Computed values

bixbyite In2O3 [Ia-3], Ag on In's site, charge -1, spin 1/2, on the In site with 6 O at a mean 2.19 Å, about C2 symmetry, nucleus: In with 6 O at 2.13 to 2.25 Å, 3.43 Å from the atom with the most spin, mean of 2 alike | DFT-HSE06 | e²Qq/h of ¹¹⁵In: 161 MHz | quadrupolar asymmetry parameter ηQ: 0.72 | net unpaired spin inside the atomic Voronoi polyhedron: -0.001 electrons | s-projected spin magnetization within the atom's PAW sphere: -0.001 electrons | PAW-sphere p spin population of the atom: -0.001 electrons